First-principles data

With r2SCAN meta-GGA, we obtain for the point defect Pb_Nb in ferroelectric LiNbO3 [#161] (remark: this charge state isn't settled) a Pb–O nearest-neighbour bond length for charge +3 of 2.06 Å and a displacement of Pb from the lattice site in charge state +3 of 0.13 Å.
With r2SCAN meta-GGA, we obtain for the point defect Pb_Al in yttrium aluminum garnet (Y3Al5O12) (Wyckoff 16a site, 6-fold coordinated by O, mean neighbour distance 1.92 Å) a Pb–O nearest-neighbour bond length for charge +1 of 2.11 Å, a displacement of Pb from the lattice site in charge state +1 of 0.01 Å, a Pb–O nearest-neighbour bond length for charge -1 of 2.37 Å and a displacement of Pb from the lattice site in charge state -1 of 0.00 Å.
Calculations on the point defect Pb_Nb in B-Nb2O5 [#15] with DD-RSH-CAM yield a Pb–O nearest-neighbour bond length for charge +1 of 2.08 Å, a displacement of Pb from the lattice site in charge state +1 of 0.13 Å, a Pb–O nearest-neighbour bond length for charge 0 of 2.07 Å, a displacement of Pb from the lattice site in charge state 0 of 0.17 Å, a Pb–O nearest-neighbour bond length for charge -1 of 2.03 Å and a displacement of Pb from the lattice site in charge state -1 of 0.07 Å.